Computed values

At the r2SCAN level, BaPd₄Tl₂ (I4/mcm, No. 140) shows a calculated density of 10.67 g/cm³, an energy relative to the most stable decomposition products of 8 meV per atom, a cohesive energy E_c of 3.67 eV per atom and a DOS(E_F) of 0.53 per eV per atom.
According to r2SCAN+rVV10, HfTaFe₄ (P3̄m1, No. 164) has a calculated density of 11.65 g/cm³, an energy relative to the most stable decomposition products of 14 meV per atom, a cohesive energy E_c of 5.95 eV per atom and a DOS(E_F) of 0.70 per eV per atom.
According to r2SCAN, Dy3GaS6 (Cmc21) has a calculated density of 5.47 g/cm³ and an energy relative to the most stable decomposition products of -11 meV per atom. In the lab, Dy3GaS6 (Cmc21) shows a density of 5.58 g/cm³ (orthorhombic, X-ray density).
According to r2SCAN, NiCuAl (P4mm, No. 99) has a calculated density of 7.08 g/cm³, an energy relative to the most stable decomposition products of 66 meV per atom, a cohesive energy E_c of 4.43 eV per atom and a DOS(E_F) of 0.40 per eV per atom.